First-principles data

According to r²SCAN, triclinic Ag₆AuF₁₂ in P-1, triclinic has a bulk modulus K of 46 GPa. At the r²SCAN level, orthorhombic Ca₂Rh₂Cu in Immm, orthorhombic shows a bulk modulus K of 84 GPa.